Computed values

formula; symmetry; case; functional; remark; result
α-quartz silica; -; H–P complex (H_i–P_Si), net spin 1 μB at charge +1 and 0 μB at charge 0, in a metastable form at charge +1; DD-r2SCAN; "one charge is never the lowest (negative U); one vibration describes it poorly; such values missed their lab check"; "mean number of phonons emitted (Huang–Rhys factor) on relaxing in charge state +1 from the charge 0 geometry 76; 1D effective phonon energy ħΩ, charge +1, +1/0 CCD 39 meV; mean number of phonons emitted (Huang–Rhys factor) on relaxing in charge state 0 from the charge +1 geometry 44; 1D effective phonon energy ħΩ, charge 0, +1/0 CCD 87 meV; emission FWHM at 0 K for electron capture in charge state +1 0.57 eV; free-to-bound emission linewidth at 0 K (hole capture in charge state 0) 0.77 eV"
β-Si3N4(0001) with 6.0 OH and 6.0 NH per nm²; -; "C atom (in C11H24HfN3; bonded to 3 H and N; one of 6 alike) of reacted HfCp(NMe2)3 (turned into C11H24HfN3 (with H from the slab, on O)), coverage 0.67 per nm²"; r2SCAN ΔSCF on r2SCAN+rVV10 geometries; "its lab check passed, but had no case like this; the surface is metastable, as it has a lower form; other products may be lower"; C 1s binding energy (referenced to the vacuum level of the adsorbate-free surface, calibrated to one measured line) 290.72 eV
Ru(EtCp)2 adsorbed on hydroxylated wurtzite ZnO(0001), with 5.6 bridging OH per nm²; -; coverage 0.92 per nm², intact; r2SCAN+rVV10; the slab has an unscreened polarization field; "minimum nonbonded Ru(ads)···H(surf) distance 2.71 Å; largest Δr(Ru–C) upon adsorption 0.028 Å"
reaction MoH2Cp2* + O* → MoH2(Cp)* + cyclo[CH(O)CHCHCHCH]* on Mo(321) precovered with 10.8 O per nm²; -; 1.67 nm² cell; RPBE//rev-vdW-DF2; "an adsorbate's ring lies on the surface, and has nearly left its metal; an adsorbed state may be short-lived; it may split as it lands; the barrier may be far too high, as the path may not begin at the reactant's lowest pose; the layer rearranges into a higher form than its reference, and a lower one may exist; the barrier may be too low, as DFT didn't follow the whole path; DFT didn't follow the whole path"; activation energy E_a (reference: reactants adsorbed separately) 2.57 eV
a shorted capacitor of polar (Pca21) Hf0.5Zr0.5O2 (001) between Ta-ended TaN(111) electrodes; -; 8 cation planes thick, ordered alloy, rock-salt TaN strained to fit the film, abrupt single-domain model, polarization counted from cubic fluorite, with 1/2 O removed for each outermost cation at its top interface, polarized away from the top interface; TASK on r2SCAN+rVV10 geometries; "not checked against measurements; an electrode reconstructed"; electric field across the film thickness (negative when opposing the polarisation) 3.5 MV/cm
In-Ga-Zn oxide (amorphous, 1:4:1 metal atomic ratio); -; Zn atom (bonded to 4 O at 1.85 to 2.07 Å), defect-free, quenched sample 7; LAK on r2SCAN geometries; "such values missed their lab check; a learned potential made the glass"; C_Q(⁶⁷Zn) 40.7 MHz
single PtSe2 sheet on a polar monolayer Al2Se3 substrate of the α-In2Se3 structure type; -; 1×1 on 1×1 cells, the polar layer strained to fit, the polar layer's dipole away from PtSe2, which lies on its sixfold side; HSE06 on r2SCAN+rVV10 geometries; not checked against measurements; computed VBM–CBM gap 1.26 eV
silicon on the carbon site near the interface of SiO2 with the polar faces of 4H-SiC (model 3); -; 3.0 Å into the 4H-SiC from interface 2, the C face, (000-1), of 4H-SiC against SiO2, at a site bonded to 4 Si; HISS; "one site in one model; shallow levels aren't counted"; "lowest-formation-energy charge state with the Fermi level at the valence band edge of 4H-SiC 1 e; stable charge state for E_F at the 4H-SiC conduction band minimum -1 e"
amorphous In-Zn oxide (In:Zn = 1:5); -; "O atom (bonded to 1 In and 3 Zn; 2.13 Å from the defect) at an O vacancy with one H 4.0 Å away (charge -1; as H on metal; the missing O was bonded to 4 Zn; the metals nearest to the vacant site are In at 1.9 Å, Zn at 2.0 Å, Zn at 2.0 Å, Zn at 2.0 Å and In at 3.2 Å)"; r²SCAN; "such values missed their lab check; a learned potential made the glass; it may ionize in a larger cell; metals trap two of the electrons, and in HSE06 such forms are almost never as stable as charge +1"; "¹⁷O QCC (C_Q) 1.97 MHz; electric field gradient asymmetry parameter 0.86"
atomic Cl on the Si-terminated PtSi(011) surface; -; axes b < a < c, 1.3 Cl atoms/nm², most stable site; rev-vdW-DF2; -; "maximal displacement magnitude among host atoms 0.10 Å; host strain energy E_strain 0.05 eV"
tetragonal (P42/nmc) Hf0.5Zr0.5O2 with Y on 9.38% of the cation sites and V on 9.38% of the cation sites; -; stress-free, one quasi-random Hf13Zr13Y3V3O64 cell; GGA-PBEsol; not checked against measurements; "min(a_pc, b_pc, c_pc) 5.071 Å; middle pseudocubic lattice parameter 5.099 Å; max(a_pc, b_pc, c_pc) 5.177 Å"
rhombohedral lanthanum aluminate; R-3c, no. 167; missing La atom (V_La), net spin 2 μB at charge -1 and 1 μB at charge -2; DD-r2SCAN + one-dimensional multiphonon theory with HSE06 coupling; "from an extrapolated curve; near or past the s-wave limit, so it only shows fast capture; such values missed their lab check badly, and real capture can be far faster"; hole capture cross section by direct multiphonon emission at 300 K for the defect in charge state -2 2.3e-13 cm²
a Si vacancy near the interface of Si2N2O on Si(001); -; 9.0 Å into the Si from interface 2, at a site bonded to 4 Si; TASK; "one site in one model; a nearby site is lower; a lower state of another sort isn't counted; the defect moves or rebonds away from this site; a broken-symmetry spin state; the same calculation in HSE06 missed its lab check"; spacing of the (q/q−1) and (q+1/q) charge transition levels, U_eff = ε(q/q−1) − ε(q+1/q), at q = 0 0.53 eV
near-interfacial V_O defect (neighbor substitution: 2 Hf → 2 La) in the all-amorphous HfO2/SiO2 heterostructure; -; 1.2 Å into the amorphous HfO2 from interface 1; HSE; one site in one model; total spin magnetisation in charge state 0 0.00 μB
4H-SiC; P63mc; Si on C's site next to vanadium (V, which isn't a vacancy) on Si's site, 4H polytype, charge +1, on the C site with 4 Si at 1.89 Å and the Si site with 4 C at 1.88 to 1.89 Å, atom: Si with 3 Si at 2.20 Å and 1 V at 2.29 Å, part of the defect; HSE06 ΔSCF on r2SCAN geometries; "such values missed their lab check; the frozen core may make Si's shifts 10 to 20% too large"; ΔE_B(Si 2p) relative to the perfect-crystal Si site average -2.36 eV
B-niobium pentoxide; C2/c, no. 15; Pb replacing Nb (Pb_Nb); DD-RSH-CAM; -; "minimum Pb–O interatomic distance in charge state -3 2.26 Å; off-centre displacement of the Pb atom at charge -3 0.31 Å"
protonolysis reaction Sn(CH3)2(OH)2(g) + H2O(g) → Sn(CH3)(OH)3(g) + CH4(g); -; -; ωB97X-D3(BJ); -; "activation entropy at 298 K and 1 bar relative to the separated reactants on the singlet surface -163.5 J/(mol K); vibrational zero-point component of Δ‡H on the singlet PES referenced to the separated reactants -1.0 kJ mol⁻¹"
ferroelectric strontium bismuth tantalate; -; Be replacing Bi (Be_Bi); HSE; "the host's gap is unsure; not checked against measurements"; "(-/3+) defect level above the top of the valence band 1.20 eV; (-/3+) defect level below the bottom of the conduction band 2.56 eV"
gaseous SnCl3(acac); -; name: (acetylacetonato)trichlorotin; G0W0@ωB97X-D3(BJ)//ωB97X-D3(BJ); not checked against measurements; "binding energy of occupied level 20, counted from the highest, with levels of like energy grouped 17.7 eV; binding energy of occupied level 21, counted from the highest, with levels of like energy grouped 19.7 eV; binding energy of occupied level 22, counted from the highest, with levels of like energy grouped 20.3 eV; binding energy of occupied level 23, counted from the highest, with levels of like energy grouped 23.6 eV; binding energy of occupied level 24, counted from the highest, with levels of like energy grouped 24.5 eV; binding energy of occupied level 25, counted from the highest, with levels of like energy grouped 24.5 eV"
a single Ti adatom at an A step (with a square microfacet) of Au(111); -; -; r2SCAN+rVV10; "this method missed its lab check on metal adatoms; the adatom is metastable, as it's lower once it enters or rearranges the surface"; adsorption energy at the step foot, relative to the free atom (negative = bound) -4.760 eV
amorphous In-Ga oxide (In:Ga = 1:5); -; "O atom (bonded to 1 In and 2 Ga; 2.63 Å from the defect) at interstitial H (charge +1; as a hydroxyl; nearest metals Ga at 2.3 Å, Ga at 2.5 Å, Ga at 2.5 Å, Ga at 2.7 Å and Ga at 3.2 Å)"; r²SCAN; "such values missed their lab check; a learned potential made the glass"; "¹⁷O QCC (C_Q) 5.60 MHz; electric field gradient asymmetry parameter 0.25"
beta-Ga2O3(010) bearing 5.8 terminal OH/nm² and 5.8 bridging OH/nm²; -; etch step *Ga + *OH + HF(g) + H2O(g) → *Ga-F + H2O(g) + H2O(g) (HF turning OH into H2O, with H2O as the proton's relay), 1.37 nm² cell; r2SCAN+rVV10; the saddle covers only a later part of the step; ν_imag(TS) (lower bound) 290 cm^-1
Si–C bond cleavage by aqueous NH2O⁻ in the low-k organosilicate cluster model Si(OSiH3)(OH)2-CH3; -; 3 further explicit waters, etchant at 1 mol/L, associative path; PBE0-D3(BJ)/SMD//B3LYP-D4; this method missed its lab check; "Gibbs free energy of the reactant complex relative to the separated reactants at 25 °C -23.7 kJ mol⁻¹; Gibbs free energy of the first transition state (Si-O bond formation) relative to the separated reactants at 25 °C 28.2 kJ mol⁻¹; free energy of the adduct intermediate relative to the isolated reactants at 25 °C 17.2 kJ mol⁻¹; relative free energy of TS2 at 25 °C (Si-C cleavage and H transfer, separated reactants taken as zero) 130.6 kJ mol⁻¹; Gibbs free energy of the product complex relative to the separated reactants at 25 °C -87.8 kJ mol⁻¹"
a-GaZnO (Ga:Zn = 1:1); -; "O atom (neighbours Ga at 1.85 Å (which has 4 O), Ga at 1.86 Å (4 O), Zn at 2.10 Å (3 O); 3.36 Å from the defect) at an O vacancy (charge 0; the missing O was bonded to 2 Ga and 1 Zn; nearest metals Ga at 1.6 Å, Zn at 1.7 Å, Ga at 2.8 Å, Zn at 3.0 Å and Ga at 3.2 Å)"; HSE06 ΔSCF on r2SCAN geometries; "not checked against measurements; a learned potential made the glass"; XPS chemical shift ΔE_b of the O 1s level relative to its mean in the defect-free film -0.45 eV
aqueous cleavage of the Sn-O bond of Sn(OH)3-OZn(OH)(H2O)2 (a cluster model of an oxide of In, Ga, Zn or Sn, such as IGZO or ITO) by water; -; 3 further explicit waters, in pure water, hydrolysis; r2SCAN-D4/SMD//B3LYP-D4; "this method missed its lab check; includes the metal's uptake of water; the metal may hold too few waters; forms with a further bridge, which can be much lower, were left out"; Gibbs free energy of the product complex relative to the separated reactants at 25 °C -83.9 kJ mol⁻¹
perovskite CaTiO3:K,Nb with 1 K_Ca and 1 Nb_Ti per 8 formula units; -; one quasi-random cell, stress-free, space group P1, pseudocubic axes a ≤ b ≤ c; r2SCAN+rVV10; "not checked against measurements; the perovskite cell's tilts and polarity may come from its cation order"; "average M–X–M angle between connected octahedra 156.3 °; largest deviation of α, β or γ from 90° 0.7 °"
diamond-cubic germanium; -; S–vacancy pair (V_Ge–S_Ge), at the measured lattice, charge +1, spin 1/2, about Cs symmetry, nucleus: Ge with 4 Ge at 2.44 to 2.48 Å, 2.48 Å from the atom with the most spin, mean of 2 alike; PBEsol on HSE06 geometries; "probably depends on the cell's size; sensitive to the k-mesh"; N↑ − N↓ in the atom's Voronoi cell 0.038 electrons
Ru(Me-amd)2(CO)2 adsorbed on Ru(0001) precovered with 5.0 H per nm²; -; 1.59 nm² cell, Me-amd: N,N'-dimethylacetamidinate; optB88-vdW//rev-vdW-DF2; "the same calculation in rev-vdW-DF2 missed its lab check on clean surfaces; the search may have missed a lower arrangement of the layer"; "ΔE_ads (negative for stable adsorption) -4.43 eV; adsorption energy difference from the bare surface (positive if weaker) 0.18 eV"
HfN (hafnium nitride); Fm-3m, no. 225; bound Cl–vacancy pair, with the vacancy on the Hf site,, Cl next to 6 N and 4 Hf; r²SCAN; -; "energy quantum of the softest of the three localised chlorine vibrations with the host held fixed 33 meV; Cl vibrational energy ħω (middle of three modes, frozen host lattice) 33 meV; highest vibrational mode energy ħω of Cl (host atoms fixed) 43 meV"
elementary step CHC(CF3)O* + * → CC(CF3)O* + H* on Ir(100); -; -; RPBE//rev-vdW-DF2; -; barrier height from the adsorbed reactant to the transition state 0.88 eV
gas-phase reaction Al(SiH3)Cl2 → AlCl2 + SiH3; -; -; a collision-limit estimate on ωB97M(2)//PBE0-D3(BJ); not checked against measurements; "maximum possible log10 k∞ at 200 °C, k∞ in s⁻¹ -14.6; maximum possible log10 k∞ at 300 °C, k∞ in s⁻¹ -8.9; maximum possible log10 k∞ at 400 °C, k∞ in s⁻¹ -5.0"
WO3 glass; -; one Ar atom, at one cell's bottleneck, centred 2.92 Å from the nearest atom of the undisturbed glass, closest contact Ar to O 2.99 Å, at the transition state; r2SCAN+rVV10; "a learned potential made the glass; its cells are open ones, with large voids"; "argon partial charge from Bader analysis 0.01 e; displacement of the most displaced atom of the amorphous host 0.14 Å; strain energy of the glass network 0.02 eV"